{"compound": "rutile SnO2(110), hydroxylated (terminal OH: 4.7 nm⁻², bridging OH: 4.7 nm⁻²)", "system": "RuO4 adsorbed, cell footprint 1.29 nm²", "method": "r²SCAN+rVV10", "remark": "sensitive to the slab's thickness", "change in the cell's dipole moment on adsorption (positive if its positive end points outward) [e Å]": -0.06, "zero-point correction to the adsorption energy [eV]": 0.02, "harmonic entropy of adsorption (250 °C, 1 bar) [J/(mol K)]": -139}
{"compound": "β-Si3N4(0001) with 6.0 Si-H and 6.0 NH per nm²", "system": "tetrakis(dimethylamido)hafnium adsorbed, 1.50 nm² cell", "method": "r²SCAN+rVV10", "change in the cell's dipole moment on adsorption (positive if its positive end points outward) [e Å]": -0.01, "zero-point correction to the adsorption energy [eV]": 0.06, "harmonic entropy of adsorption (250 °C, 1 bar) [J/(mol K)]": -249}
{"compound": "bare WC(0001), ending in W", "system": "bis(cyclopentadienyl)ruthenium adsorbed, 0.88 nm² cell", "method": "r²SCAN+rVV10", "remark": "a lower, reacted state exists; the adsorbed molecule has a nearly broken bond", "change in the cell's dipole moment on adsorption (positive if its positive end points outward) [e Å]": 1.12, "change in work function on adsorption [eV]": -2.33, "zero-point correction to the adsorption energy [eV]": -0.18, "harmonic entropy of adsorption (250 °C, 1 bar) [J/(mol K)]": -203}
{"compound": "bare W(110)", "system": "H2O adsorbed on a full inhibitor layer of (dimethylamino)dimethyl(octyl)silane (bound by SiMe2(nOct)(NMe2) → SiC11H26N* + CH3*; 1.3 per nm²), 1.48 nm² cell", "method": "r²SCAN+rVV10", "change in the cell's dipole moment on adsorption (positive if its positive end points outward) [e Å]": 0.02, "change in work function on adsorption [eV]": -0.02, "zero-point correction to the adsorption energy [eV]": 0.07, "harmonic entropy of adsorption (250 °C, 1 bar) [J/(mol K)]": -141}